Q: What does rVV10 give for Ge-site In (InGe) in MgGe2Br6 in P-3m1 (1 of 8 replaced) (remark: doubtful: the moment doesn't fit the electron count, so bands are partly filled on this k-mesh)?
A: The theoretical largest spacing between adjacent energy levels near the Fermi level is 0.845 eV and the theoretical electronic gap between occupied and empty levels is 0.000 eV.